First-principles data

r²SCAN run on Fe3Ni4Pt4 (Immm) finished: atomic volume = 12.9 Å^3/atom
HSE06 run on LiCaAs (Pnma) finished: theoretical energy gap = 1.84 eV
r²SCAN run on SrTi2O5 (Cmcm) finished: modulus of rigidity (G) = 55.5 GPa, Young's modulus E = 148 GPa, ν = 0.33, mass density = 4.48 g cm⁻³, bulk modulus = 127 GPa, universal anisotropy index (5G_V/GR + KV/KR − 6) = 2.0
r2SCAN+rVV10 run on NbVCTe2 (P3m1) finished: minimum vanadium–carbon bond distance d_min = 2.15 Å, minimum niobium–carbon bond distance d_min = 2.24 Å, minimum vanadium–tellurium bond distance d_min = 2.71 Å, minimum niobium–tellurium bond distance d_min = 2.82 Å
r²SCAN run on InMgNY2 (P4/mmm, no. 123) finished: electronic density of states at the Fermi level N(EF) = 0.065 per eV per atom
r²SCAN run on Cu3Pd2Sr3 (Cmcm, no. 63) finished: width of the hyperbolic frequency range = 0.00 eV, ⟨ε2^inter⟩ (800–2500 nm) = 26
r²SCAN run on Ni3Si2Y2 (C2/m, no. 12) finished: CIE 1976 lightness = 76, CIELAB a* = 2, color parameter b* = 8, chroma C* = 8
r2SCAN shifted to the HSE06 gap run on Np3O12PuRb4 (Fmmm, no. 69) finished: theoretical onset energy in excess of the band gap Eg = 0.00 eV, lowest photon energy with direct absorption coefficient α_dir ≥ 10 μm⁻¹ = 2.52 eV, absorption coefficient at 589 nm from direct transitions = 0.00 per μm, ideal solar cell efficiency η (thickness L = 0.5 μm, direct absorption) = 15.3 %
r2SCAN+rVV10 run on C6H8CuN6O8 (P21/c, no. 14) finished: EFG Vzz (Cu) = -10.7 ×10²¹ V/m², Cu-site field-gradient asymmetry parameter = 0.33, absolute value of eQV_zz/h at the copper nucleus = 57.1 MHz, frequency of the uppermost Cu NQR line = 29.1 MHz
r2SCAN+U run on ilmenite-type MnNiO3 (R-3, no. 148) finished: me* in the ab plane = 4.5 m_e, effective electron mass in the c direction = 3.9 m_e
r²SCAN run on OP4Sc5 (I4, no. 79) finished: Re(ε) at 633 nm = 8.8, imaginary part of the dielectric function at 633 nm = 10
r2SCAN+U run on Co2O3Te (C2/c, no. 15) finished: maximum local spin magnetic moment μ_spin within a sphere = 2.44 Bohr magnetons, energy of the lowest competing magnetic order relative to the lowest altermagnetic order = -4.2 meV per magnetic atom
r²SCAN run on KLa9O26Si6 (P3, no. 143) finished: atomic volume = 14.2 Å^3/atom
r²SCAN run on MgTi2Pt3 (Cmmm) finished: minimum titanium–platinum bond distance d_min = 2.71 Å, minimum magnesium–platinum bond distance d_min = 2.74 Å
r²SCAN run on Al4Ta2Zr (I4/mmm, no. 139) finished: Fermi-level density of states g(EF) in the presence of SOC = 0.21 per eV per atom, E_coh with spin-orbit coupling = 5.42 eV/atom
r²SCAN run on Pd6In2P (P-62m) finished: CIE 1976 lightness = 82, CIELAB a* = -4, color parameter b* = 8, chroma C* = 9
r²SCAN run on Al3CuRh2 (Cmmm, no. 65) finished: partial DOS of Rh 4d states at EF per eV and Rh atom = 0.56, partial DOS of Cu 3d states at EF per eV and Cu atom = 0.12, partial DOS of Al 3p states at EF per eV and Al atom = 0.24
r²SCAN run on Ir7Mg4Sb6 (Im-3m, no. 229), 121Sb nuclear gamma resonance (NGR) spectrum finished: isomeric shift of Sb referred to InSb = 2.43 mm/s, eQV_zz(Sb) = 0.96 mm/s, EFG Vzz (Sb) = -2.20 ×10²¹ V/m², Sb-site field-gradient asymmetry parameter = 0.00
r²SCAN run on AlBa2InPt6 (R-3m, no. 166) finished: R at λ = 450 nm = 53 %, R at λ = 550 nm = 51 %, R at λ = 633 nm = 54 %, R at λ = 650 nm = 55 %
r²SCAN run on La2Re3B7 (Pcca) finished: EFG Vzz (La) = -16.9 ×10²¹ V/m², La-site field-gradient asymmetry parameter = 0.81, absolute value of eQV_zz/h at the lanthanum nucleus = 84.3 MHz, frequency of the uppermost La NQR line = 16.8 MHz
HSE06 run on O8PtS2 (P21/c, no. 14) finished: theoretical energy gap = 0.94 eV
HSE06 run on CuAu-ordered CuInSe2 finished: theoretical energy gap = 0.71 eV; vs experiment: CuInSe2 (phase not stated): band gap = 1.04 eV (bulk material)
r²SCAN run on LaIn5Al (P4/mmm) finished: bare plasma frequency ωpl = 6.14 eV, Fermi velocity vF (rms) = 9.38 ×10⁵ m/s, bulk resistivity × electron mean free path = 13.0 ×10⁻¹⁶ Ω m², ħω_p,min = 6.03 eV, Drude plasma energy (maximum over directions) = 6.19 eV, product of resistivity and electron mean free path along the most favourable axis = 12.6 ×10⁻¹⁶ Ω m²
r²SCAN run on EuO4SrTi (I4mm, no. 107) finished: minimum titanium–oxygen bond distance d_min = 1.94 Å, minimum strontium–oxygen bond distance d_min = 2.42 Å, minimum europium–oxygen bond distance d_min = 2.43 Å